Crystal, Method, Remark, Result
Ag on Mo's site in free-standing monolayer 2H-MoS2, r2SCAN+rVV10, "a lower bound, as the guest's own compounds aren't counted; not checked against measurements", "formation energy in charge state 0, Mo-rich conditions, with Ag in equilibrium with fcc Ag 6.97 eV; formation energy in charge state 0, S-rich conditions, with Ag in equilibrium with fcc Ag 4.20 eV"
Fe substituting for Se in free-standing monolayer 2H-WSe2, hybrid DFT (HSE06), a hybrid suits the metal reservoir poorly; not checked against measurements, formation energy when neutral (from bcc Fe and solid Se) 3.51 eV
Au adatom defect in free-standing monolayer MoTe2 (2H phase), rev-vdW-DF2, not checked against measurements, E^f[D^0] with fcc Au as the Au reservoir 2.10 eV
Ru substituting for S in free-standing monolayer 2H-WS2, hybrid DFT (HSE06), "a hybrid suits the metal reservoir poorly; a lower bound, as the guest's own compounds aren't counted; not checked against measurements", "formation energy E_f of the neutral defect in the W-rich limit, relative to hcp Ru 2.96 eV; formation energy E_f of the neutral defect in the S-rich limit, relative to hcp Ru 4.33 eV"